First-principles data

crystal & case & theory & ZPVE correction to the activation barrier from the adsorbed state [eV] & ZPVE correction to the saddle-point energy relative to isolated reactants [eV] & ZPE correction to the adsorption energy before reaction [eV] & ΔZPE of reaction (separated reactants → product) [eV] \\
\hline
bare α-quartz SiO2(0001), closed by siloxane bridges & etch step (*O)2SiF2 + H2O(g) → (*O)SiF2(OH) + *OH (H2O breaking the Si-O back bond; once the site has reacted with 2 HF), 1.44 nm² surface cell & r²SCAN+rVV10 & -0.05 & 0.01 & 0.06 & 0.08 \\